DFT results

DFT (LDA) run on VZnGa2 in I-4m2, (100) surface, 9.1 Å film finished: D(E) averaged from about 0.2 eV below to about 0.2 eV above EF = 0.764 states/eV per atom, spin polarization around the Fermi energy = -1.43 %, maximum spin magnetic moment on a single atom = 1.703 μ_B
hybrid DFT (HSE06) run on Ti2Rh3 in I4/mmm finished: D(E) averaged from about 0.2 eV below to about 0.2 eV above EF = 0.579 states/eV per atom
hybrid DFT (HSE06) run on PtAg3 in Pm-3m, (311) surface, 6.0 Å film finished: D(E) averaged from about 0.2 eV below to about 0.2 eV above EF = 0.240 states/eV per atom
hybrid DFT (HSE06) run on PtAl4Si in R-3m, (10-10) surface, 7.3 Å film finished: D(E) averaged from about 0.2 eV below to about 0.2 eV above EF = 0.310 states/eV per atom
vdW-DF3-opt2 run on HfNiGe in Pnma, (010) surface, 9.6 Å film finished: D(E) averaged from about 0.2 eV below to about 0.2 eV above EF = 0.716 states/eV per atom
hybrid DFT (HSE06) run on TaGeSb in P4/nmm, (100) surface, 5.6 Å film finished: D(E) averaged from about 0.2 eV below to about 0.2 eV above EF = 0.678 states/eV per atom
DFT-PBEsol run on BaSr4Ca in P4/mmm finished: D(E) averaged from about 0.2 eV below to about 0.2 eV above EF = 1.216 states/eV per atom
mBEEF run on ScZrGe4 in Amm2 finished: D(E) averaged from about 0.2 eV below to about 0.2 eV above EF = 0.289 states/eV per atom
hybrid DFT (HSE06) run on NdAuSb2 in P4/nmm (remark: doubtful: the run may have ended in a false, metastable or unconverged electronic or spin state) finished: D(E) averaged from about 0.2 eV below to about 0.2 eV above EF = 1.031 states/eV per atom, spin polarization around the Fermi energy = 69.37 %, maximum spin magnetic moment on a single atom = 3.343 μ_B
v2-sregTM run on Au5Cu3 in P4/mmm finished: D(E) averaged from about 0.2 eV below to about 0.2 eV above EF = 0.300 states/eV per atom
hybrid DFT (HSE06) run on RuNi3Al4 in P4/mmm finished: D(E) averaged from about 0.2 eV below to about 0.2 eV above EF = 0.241 states/eV per atom
DFT-PBEsol run on ordered ZnGa1.5Al1.5 in Immm, (010) surface, 9.9 Å film (remark: doubtful) finished: D(E) averaged from about 0.2 eV below to about 0.2 eV above EF = 0.375 states/eV per atom
HISS run on Pd5Au7, (100) film, about 13 Å thick ({10-12} on the underlying hexagonal axes), with Ni for the outermost Au finished: D(E) averaged from about 0.2 eV below to about 0.2 eV above EF = 0.255 states/eV per atom, spin polarization around the Fermi energy = -3.86 %, maximum spin magnetic moment on a single atom = 1.005 μ_B
DFT (r2SCAN) run on AuCu5 in Cmmm, (100) surface, 5.5 Å film finished: D(E) averaged from about 0.2 eV below to about 0.2 eV above EF = 0.383 states/eV per atom
r2SCAN+D3(BJ)-ATM run on Y8RuCu2 in C2/m, (100) surface, 8.1 Å film finished: D(E) averaged from about 0.2 eV below to about 0.2 eV above EF = 0.934 states/eV per atom
vdW-DF3-opt1 run on CaRhSb2 in P4/nmm, (100) surface, 8.6 Å film (remark: doubtful) finished: D(E) averaged from about 0.2 eV below to about 0.2 eV above EF = 0.312 states/eV per atom
hybrid DFT (HSE06) run on AuAg5 in P-62m, (10-10) surface, 17.1 Å film (remark: doubtful) finished: D(E) averaged from about 0.2 eV below to about 0.2 eV above EF = 0.223 states/eV per atom
DFT (r2SCAN) run on Ge4C in C2/m finished: D(E) averaged from about 0.2 eV below to about 0.2 eV above EF = 0.046 states/eV per atom, Hill shear modulus = 73.90 GPa, isotropic Young's modulus in the Voigt–Reuss–Hill (VRH) scheme = 176.4 GPa, Hill-averaged Poisson ratio = 0.193, empirical-model Hv = 11.16 GPa, polycrystalline longitudinal sound velocity = 5.903 km s⁻¹
DFT-PBEsol run on La2Cu2O5 in Pbam, (100) surface, 5.4 Å film finished: D(E) averaged from about 0.2 eV below to about 0.2 eV above EF = 0.506 states/eV per atom
optB88-vdW run on BaRuP in P4/nmm finished: D(E) averaged from about 0.2 eV below to about 0.2 eV above EF = 0.578 states/eV per atom
MS-B86bl run on Mg2GaAl2 in P2/m, (001) surface, 20.7 Å film finished: D(E) averaged from about 0.2 eV below to about 0.2 eV above EF = 0.418 states/eV per atom
DFT (LDA) run on SrSc4Zn5, (110) film, about 7 Å thick (on the ordered crystal's own axes), with Ba for the outermost Sr finished: D(E) averaged from about 0.2 eV below to about 0.2 eV above EF = 0.946 states/eV per atom
AM05 run on LaZr2Ga2 in I4/mmm finished: D(E) averaged from about 0.2 eV below to about 0.2 eV above EF = 1.213 states/eV per atom
WC run on CaCoMnGe2 in I-4m2, (100) surface, 7.9 Å film finished: D(E) averaged from about 0.2 eV below to about 0.2 eV above EF = 0.582 states/eV per atom, spin polarization around the Fermi energy = 5.25 %, maximum spin magnetic moment on a single atom = 3.414 μ_B
rev-vdW-DF2 run on Nb2CSe2 in R-3m finished: D(E) averaged from about 0.2 eV below to about 0.2 eV above EF = 0.219 states/eV per atom, Hill shear modulus = 37.13 GPa, isotropic Young's modulus in the Voigt–Reuss–Hill (VRH) scheme = 93.42 GPa, elastic stiffness c11 = 247.5 GPa, elastic stiffness c12 = 49.47 GPa, elastic stiffness c13 = 22.16 GPa
DFT (LDA) run on Sc6As5Se in C2/m, (010) surface, 17.2 Å film finished: D(E) averaged from about 0.2 eV below to about 0.2 eV above EF = 0.311 states/eV per atom
r2SCAN+rVV10 run on CoPt2Ni3 in P-3m1, (10-10) surface, 4.6 Å film finished: D(E) averaged from about 0.2 eV below to about 0.2 eV above EF = 0.985 states/eV per atom, spin polarization around the Fermi energy = -64.16 %, maximum spin magnetic moment on a single atom = 2.222 μ_B
hybrid DFT (HSE06) run on ordered LaIn0.5Ga0.5 in P4/mmm finished: D(E) averaged from about 0.2 eV below to about 0.2 eV above EF = 0.401 states/eV per atom, average vF = 4.800 10⁵ m/s
WC run on Ca2GaSi in Amm2, (110) surface, 8.9 Å film finished: D(E) averaged from about 0.2 eV below to about 0.2 eV above EF = 0.547 states/eV per atom
DFT-PBEsol run on RaCrS2 in P4/nmm, (100) surface, 9.2 Å film finished: D(E) averaged from about 0.2 eV below to about 0.2 eV above EF = 0.348 states/eV per atom, spin polarization around the Fermi energy = 97.48 %, maximum spin magnetic moment on a single atom = 3.405 μ_B
hybrid DFT (HSE06) run on BaIrGe in P4/nmm, (100) surface, 10.5 Å film finished: D(E) averaged from about 0.2 eV below to about 0.2 eV above EF = 0.453 states/eV per atom
DFT (r2SCAN) run on B2 zirconium cobalt in Pm-3m, (110) surface, 13.3 Å film (remark: not the ground state) finished: D(E) averaged from about 0.2 eV below to about 0.2 eV above EF = 0.604 states/eV per atom, spin polarization around the Fermi energy = 27.41 %, maximum spin magnetic moment on a single atom = 1.486 μ_B